Simulation summary

formula; case; method; remark; vacuum-referenced Sb 3d5/2 core-level binding energy calibrated against one experimental peak [eV]
gaseous antimony tribromide (SbBr3); Sb atom (bonded to 3 Br), isolated molecule; RPBE ΔSCF on r2SCAN+rVV10 geometries; "its lab check passed, but lacked some of these elements; its calibration, in a metal, may not carry over"; 537.03
gaseous antimony trihydride (SbH3); Sb atom (bonded to 3 H), isolated molecule; RPBE ΔSCF on r2SCAN+rVV10 geometries; "its lab check passed, but lacked some of these elements; its calibration, in a metal, may not carry over"; 535.51